In4NAs3 (space group R3m), (11-20) surface, 4.1 Å film
functional: LDA
ionization energy: 5.48 eV

Al1 As1 In1 P1(010) slab (space group Pm), 14.3 Å thick
functional: PBE0@PBE
ionization energy: 5.95 eV

Br2 Nb1 S1 Se1 (space group C2/m), 2D sheet, layer number N = 1
functional: r²SCAN+D3(BJ)
ionization energy: 5.80 eV

Sb4SeS5, sheet
functional: PBE
ionization energy: 5.84 eV

AuAlC2N4 (space group C2/m), (010) surface, 6.3 Å film
functional: PBEsol
ionization energy: 5.93 eV

KHgAs (space group P63/mmc), (11-20) surface, 4.5 Å film
functional: PBEsol
ionization energy: 2.78 eV

Na3As-type Na3Sb(0001) slab, 19.1 Å thick
functional: LDA
ionization energy: 3.01 eV
experimental value: Na3Sb (P63/mmc): ionisation energy = 3.1 eV (film, photoelectric threshold energy, photoemission threshold)

Ge1 Te1, (11-20)-oriented film, approximately 13 Å thick
functional: PBE
ionization energy: 4.76 eV

O5 Ta1 V1(010) slab (space group P21/m), 5.6 Å thick
functional: vdW-DF2
ionization energy: 7.12 eV

Zn2SeTe (space group P3m1), (11-20) surface, 4.1 Å film
functional: PBEsol
ionization energy: 5.79 eV

beta-SiC(110) slab, H-passivated thin film, t = 10.8 Å
functional: HSE06@PBE
ionization energy: 5.67 eV

Al5InSb6 (space group P31m), (10-10) surface, 19.6 Å film
functional: r²SCAN
ionization energy: 4.97 eV

AgReO4 (space group I41/a), (001) surface, 5.8 Å film
functional: r²SCAN
ionization energy: 7.33 eV

zinc-blende AlAs (space group F-43m), (110) surface, 18.1 Å film
functional: PBE
ionization energy: 5.19 eV
experimental value: AlAs (F-43m): ionisation energy = 6 eV

Mg2CdZnS4 (space group P3m1), (11-20) surface, 8.1 Å film
functional: PBE
ionization energy: 6.29 eV

rock-salt PbSe(001) slab, 12.4 Å thick
functional: r²SCAN
ionization energy: 4.61 eV